{"formula": "triclinic Sb2SeTe2", "sg": "#2", "case": "neutral missing Te atom (site 1 of 3), 30-site supercell, all Δμ = 0 relative to the elemental phases", "xc": "BLYP+D3(BJ)", "remark": "doubtful: it includes the strain energy of another functional's geometry", "defect formation energy [eV]": 1.66}
{"formula": "La5YSb6", "sg": "C2/m", "case": "neutral Sb interstitial, 36-atom cell, from the pure elements", "xc": "MACE-MPA-0 (machine-learned potential)", "defect formation energy [eV]": 2.11}
{"formula": "orthorhombic ordered Sn0.125Si0.375Ge0.5", "sg": "#42", "case": "neutral missing Sn atom, 32-site supercell, all Δμ = 0 relative to the elemental phases", "xc": "MS1", "remark": "doubtful: it includes the strain energy of another functional's geometry", "defect formation energy [eV]": 3.05}
{"formula": "monoclinic TiHf5N5", "sg": "#12", "case": "neutral missing N atom (site 2 of 3), 33-site supercell, all Δμ = 0 relative to the elemental phases", "xc": "BEEF-vdW", "remark": "doubtful: it includes the strain energy of another functional's geometry", "defect formation energy [eV]": 3.17}
{"formula": "triclinic Ge6SSeTe4", "sg": "#1", "case": "neutral missing Te atom (site 1 of 4), 24-site supercell, all Δμ = 0 relative to the elemental phases", "xc": "r2SCAN+rVV10+SOC", "remark": "doubtful: it includes the strain energy of another functional's geometry", "defect formation energy [eV]": 2.22}
{"formula": "SrRhGa6", "sg": "P4/mmm", "case": "neutral Rh vacancy, 32-atom cell, from the pure elements", "xc": "HSE06", "remark": "doubtful: it includes the strain energy of another functional's geometry", "defect formation energy [eV]": 2.61}
{"formula": "trigonal In5NiY3", "sg": "#157", "case": "neutral missing In atom (12-fold site), 27-site supercell, all Δμ = 0 relative to the elemental phases", "xc": "r2SCAN", "defect formation energy [eV]": 1.87}
{"formula": "orthorhombic MoCaSr2N4", "sg": "#31", "case": "neutral Sr self-interstitial, 32-site supercell, all Δμ = 0 relative to the elemental phases", "xc": "r2SCAN+D3(BJ)-ATM", "defect formation energy [eV]": 2.07}
{"formula": "rhombohedral ZrHf4C4N", "sg": "#160", "case": "neutral N self-interstitial, 40-site supercell, all Δμ = 0 relative to the elemental phases", "xc": "HSE06", "remark": "doubtful: it includes the strain energy of another functional's geometry", "defect formation energy [eV]": 2.57}
{"formula": "trigonal Al2Co2Ge", "sg": "#164", "case": "neutral Co self-interstitial, 30-site supercell, all Δμ = 0 relative to the elemental phases", "xc": "PBEsol", "defect formation energy [eV]": -0.96}
{"formula": "tetragonal SnAu3Sb2", "sg": "#139", "case": "neutral missing Au atom (next to 2 Sb and 4 Sn), 30-site supercell, all Δμ = 0 relative to the elemental phases", "xc": "MACE-MPA-0 (machine-learned potential)", "defect formation energy [eV]": 0.76}
{"formula": "monoclinic ordered Hg0.375Zn0.625S0.125Se0.875", "sg": "#6", "case": "neutral interstitial Li atom, 32-site supercell, all Δμ = 0 relative to the elemental phases", "xc": "AM05", "remark": "doubtful: it includes the strain energy of another functional's geometry", "defect formation energy [eV]": -0.33}
{"formula": "tetragonal SnAlAu2Ba", "sg": "#129", "case": "neutral missing Sn atom, 30-site supercell, all Δμ = 0 relative to the elemental phases", "xc": "r2SCAN", "defect formation energy [eV]": 0.68}
{"formula": "tetragonal Pd5CoAs", "sg": "#123", "case": "neutral missing As atom, 28-site supercell, all Δμ = 0 relative to the elemental phases", "xc": "r2SCAN", "defect formation energy [eV]": 2.97}
{"formula": "bcc Na", "case": "neutral lattice vacancy, 32-site supercell, all Δμ = 0 relative to the elemental phases", "xc": "EAM (force field)", "defect formation energy [eV]": 0.30, "expt.": "Na (bcc, Im-3m): vacancy formation energy 0.4 eV (approximate, may include vacancy clusters)"}
{"formula": "rhombohedral Ga5Mg", "sg": "#155", "case": "neutral missing Mg atom, 24-atom supercell, Ga-rich conditions", "xc": "LDA", "remark": "doubtful: it includes the strain energy of another functional's geometry", "defect formation energy [eV]": 0.71}
{"formula": "Hg3ZnS4", "sg": "P-43m", "case": "neutral Zn interstitial, 32-atom cell, from the pure elements", "xc": "r2SCAN", "defect formation energy [eV]": 0.77}
{"formula": "tetragonal PtCo3Fe2", "sg": "#123", "case": "neutral missing Pt atom, 24-site supercell, all Δμ = 0 relative to the elemental phases", "xc": "r2SCAN", "defect formation energy [eV]": 1.85}
{"formula": "Ca2VMnO7", "sg": "Cm", "case": "neutral O vacancy (site 4 of 5), 33-atom cell, from the pure elements", "xc": "r2SCAN", "defect formation energy [eV]": 2.27}
{"formula": "CsIn5S8", "sg": "C2/m", "case": "neutral In vacancy (site 2 of 3), 28-atom cell, from the pure elements", "xc": "HSE06", "defect formation energy [eV]": 3.96}
{"formula": "hexagonal Sn6Ta6La", "sg": "#191", "case": "neutral missing Sn atom (site 3 of 3), 26-site supercell, all Δμ = 0 relative to the elemental phases", "xc": "r2SCAN", "defect formation energy [eV]": 3.55}
{"formula": "Cd7HgSe7Te", "sg": "Cm", "case": "neutral Se vacancy (site 7 of 7), 32-atom cell, from the pure elements", "xc": "HSE06", "remark": "doubtful: it includes the strain energy of another functional's geometry", "defect formation energy [eV]": 3.12}
{"formula": "orthorhombic ordered Hf0.25Ti0.75Ge", "sg": "#47", "case": "neutral missing Ti atom (next to 8 Ge and 4 Ti), 32-site supercell, all Δμ = 0 relative to the elemental phases", "xc": "PBEsol", "defect formation energy [eV]": 2.09}
{"formula": "hexagonal Al3RhNb2", "sg": "#194", "case": "neutral missing Rh atom, 36-site supercell, all Δμ = 0 relative to the elemental phases", "xc": "HSE06", "remark": "doubtful: it includes the strain energy of another functional's geometry", "defect formation energy [eV]": 3.49}
{"formula": "rhombohedral Au4ScMg2Sr", "sg": "#166", "case": "neutral missing Mg atom, 32-site supercell, all Δμ = 0 relative to the elemental phases", "xc": "r2SCAN", "defect formation energy [eV]": 1.56}
{"formula": "monoclinic B6As5Sb", "sg": "#6", "case": "neutral missing B atom (site 5 of 6), 48-site supercell, all Δμ = 0 relative to the elemental phases", "xc": "LDA", "remark": "doubtful: it includes the strain energy of another functional's geometry", "defect formation energy [eV]": 2.10}
{"formula": "rhombohedral Mg17Ba2", "sg": "#166", "case": "neutral missing Mg atom (12-fold site), 38-atom supercell, Ba-rich conditions", "xc": "PBEsol", "defect formation energy [eV]": 0.97}
{"formula": "rhombohedral Ni3CoSi4", "sg": "#146", "case": "neutral Si antisite on the Ni site, 32-site supercell, all Δμ = 0 relative to the elemental phases", "xc": "r2SCAN", "defect formation energy [eV]": 4.37}
{"formula": "GaBAsSb", "sg": "Pmm2", "case": "neutral As vacancy, 32-atom cell, from the pure elements", "xc": "PET-MAD-S 1.6 (machine-learned potential)", "remark": "doubtful: a label or description may not fit the structure that was computed", "defect formation energy [eV]": 1.29}
{"formula": "hexagonal SnGaZr4N2", "sg": "#187", "case": "neutral Zr self-interstitial, 32-site supercell, all Δμ = 0 relative to the elemental phases", "xc": "MACE-MPA-0 (machine-learned potential)", "defect formation energy [eV]": 1.06}
{"formula": "monoclinic ordered In0.5Ga0.25Al0.25P", "sg": "#7", "case": "neutral Al self-interstitial, 32-site supercell, all Δμ = 0 relative to the elemental phases", "xc": "r2SCAN", "defect formation energy [eV]": 3.13}
{"formula": "rhombohedral Ga3As2Sb", "sg": "#146", "case": "neutral Ga antisite on the As site (site 1 of 2), 24-site supercell, all Δμ = 0 relative to the elemental phases", "xc": "PBEsol", "defect formation energy [eV]": 1.67}